Task: estimate the r²SCAN+rVV10 result for Ba2PtP2 (C2/m).
Answer: elastic constant (C44) 31.0 GPa, elastic constant (C55) 40.3 GPa, elastic constant (C66) 27.1 GPa, elastic constant (C15) -0.6 GPa, elastic constant (C25) 4.4 GPa and elastic constant (C35) -1.5 GPa

Task: estimate the r²SCAN+U result for Ba2LaFeO5 (P21/c).
Answer: distance to the next valence band of its spin 0.00 eV

Q: What does r²SCAN+rVV10 give for Sc4SbTe3 (Cmmm)?
A: The states at Fermi level with spin-orbit coupling is 0.61 per eV per atom.

Q: What does r²SCAN give for Nb2FeAl3 (P63/mmc)?
A: The magnetic moment is 0.00 μB/atom.

Task: estimate the r²SCAN result for MnFeSn4 (I422).
Answer: mean Bader basin volume (Mn) 13.5 Å³, mean Bader basin volume (Fe) 14.3 Å³ and mean Bader basin volume (Sn) 23.0 Å³

Q: What does r²SCAN give for spinel-type HgAl2Se4?
A: The field gradient Vzz (Hg) is 0.00 ×10²¹ V/m², the field gradient Vzz (Al) is -0.44 ×10²¹ V/m², the field gradient's asymmetry (Al) is 0.00, the quadrupole coupling size (Al) is 1.58 MHz, the highest NQR line (Al) is 0.473 MHz and the field gradient Vzz (Se) is 7.79 ×10²¹ V/m².

Task: estimate the r²SCAN shifted to the HSE06 gap result for Rb2K2OsO4 (C2/m).
Answer: calculated onset above band gap 0.12 eV, onset of direct absorption at 10 per μm 4.43 eV, direct absorption at 589 nm 0.00 per μm and efficiency of an ideal solar cell 0.5 μm thick by direct absorption 5.1 %

Task: estimate the r²SCAN result for HfPt9Zn2 (P4/mmm).
Answer: states at Fermi level with spin-orbit coupling 0.74 per eV per atom and cohesive energy with spin-orbit coupling 5.23 eV/atom

Task: estimate the r²SCAN+rVV10 result for Cs2PtSb2 (Cmcm).
Answer: nearest neighbours (Pt–Sb) 2.67 Å, nearest neighbours (Cs–Pt) 3.42 Å and nearest neighbours (Cs–Sb) 3.82 Å

Q: What does r²SCAN shifted to the HSE06 gap give for KIn3O2F6 (P-3m1)?
A: The onset of direct absorption at 1 per μm is 5.51 eV, the calculated onset above band gap is 0.63 eV, the onset of direct absorption at 10 per μm is 6.45 eV, the direct absorption at 589 nm is 0.00 per μm and the efficiency of an ideal solar cell 0.5 μm thick by direct absorption is 0.0 %.

Q: What does r²SCAN give for K2Pb2Ti2O7 (P-3)?
A: The electrons per atom (filled shells, Ti 3d) is 2.1, the band centre from the valence band top (filled shells, Ti 3d) is -2.52 eV, the electrons per atom (filled shells, O 2p) is 4.9 and the band centre from the valence band top (filled shells, O 2p) is -1.84 eV.

Q: What does r²SCAN+U+rVV10 give for Tl2MoOF5 (I4mm)?
A: The nearest neighbours (Mo–O) is 1.71 Å, the nearest neighbours (Mo–F) is 1.96 Å and the nearest neighbours (Tl–F) is 2.88 Å.